Computed values

formula & symmetry & method & ΔEf [eV per atom] \\
\hline
Fe4Pd5 & I4/mmm, no. 139 & r2SCAN meta-GGA & -0.1 \\
Cs2CaF4 & I4/mmm, no. 139 & r²SCAN+rVV10 & -3.5 \\
Li24Mn3SnCl32 & I4/mmm & r²SCAN+U & -1.9 \\
BiSc4Te3 & P63/mmc, no. 194 & r²SCAN+rVV10 & -1.2 \\